Simulation summary

Formula, Symmetry, System, Method, Result, experiment
TlBi, P4/mmm, -, DFT (r2SCAN), formation energy from the elements 0.02 eV/atom, -
CrTeO3, Pnma, -, r2SCAN+U, average volume per atom 13.2 Å³ per atom, -
RbScHfO4, C2/m, -, hybrid DFT (HSE06), calculated direct gap E_g^dir 6.48 eV; theoretical density 5.84 g cm⁻³; formation energy with respect to competing phases 6 meV per atom, -
tetragonal KYVO4, "P4/nmm, No. 129", -, r2SCAN+U, maximum on-site magnetic moment 0.71 μB; magnetization 0.00 T; FM stabilisation energy against the most favourable competing order -36.4 meV per magnetic atom, -
Cu3Au-type La3In, -, (111) face, DFT (r2SCAN), specific surface energy 0.78 J/m2, -
orthorhombic copper manganite, "Imma, No. 74", -, DFT (r2SCAN), theoretical density 5.45 g cm⁻³; DOS at E_F 0.03 per eV per atom, CuMn2O4 (Fd-3m): density 5.01 g/cm³
rhombohedral LuTiO3, "R32, No. 155", nonmagnetic calculation, DFT (r2SCAN), theoretical density 7.51 g cm⁻³; E_coh per atom 6.87 eV/atom, -
orthorhombic Ca2SiO3(OH)2, "Pbca, No. 61", -, DFT (r2SCAN), formation energy from the elements -2.65 eV/atom, -
triclinic H3AsO4, "P1, No. 1", nonmagnetic calculation, r2SCAN+rVV10, theoretical density 3.31 g cm⁻³; E_coh per atom 3.83 eV/atom, -
La3Au3As4, C2/m, -, "PET-MAD, harmonic, on a structure that the potential relaxed and DFT didn't", "lowest zone-center optical phonon frequency (MLIP, imaginary shown as negative) 32 1/cm; MLIP highest zone-center phonon frequency without the non-analytical correction 202 1/cm; lowest phonon frequency at cell-doubling wavevectors from a machine-learning potential (negative if imaginary) 15 1/cm; frequency of the most unstable phonon mode with a machine-learned interatomic potential (negative, or 0 if all modes are stable) 0 1/cm; phonon ω_max (MLIP) 214 1/cm; average phonon frequency from a machine-learning interatomic potential 107 1/cm", -
orthorhombic Rb2O3(ClO4), "Imm2, No. 44", -, DFT (r2SCAN), theoretical density 3.16 g cm⁻³; formation energy with respect to competing phases 48 meV per atom; E_coh per atom 2.96 eV/atom, -
triclinic Cu2NiO4, "P-1, No. 2", -, r2SCAN+U, formation energy from the elements -0.78 eV/atom, -